DFT results

polar orthorhombic (Pca21) ZrO2 with Sc on 6.25% of the cation sites and compensating vacancies on 1.56% of the O sites, (001) film at 0% biaxial strain, one quasi-random Zr30Sc2O63 cell, single domain, axis 1 the long one and 3 along the polarization as counted from fluorite | DFT (r2SCAN) (remark: not checked against measurements) | piezoelectric constant d33,f of a clamped film (along its normal): -3.31 pm/V